{"compound": "amorphous SiO2 surface with an OH density of 4.1 nm⁻²", "system": "etch step (*O)3Si(OH) + HF(g) + HF(g) → (*O)2SiF(OH) + *OH + HF(g) (HF breaking the Si-O back bond, with a second HF as the proton's relay), at a site where one Si atom starts bonded to O at 1.59, O at 1.61, O at 1.64, O at 1.65 Å, 1.45 nm² cell", "method": "HSE06-D3(BJ)//r²SCAN+rVV10", "remark": "not checked against measurements; a better way to the gas may need less; one patch of a glass that a learned potential made; one site of one small amorphous model; the surface is metastable, as it has a lower form", "desorption energy of the gaseous product [eV]": 0.31}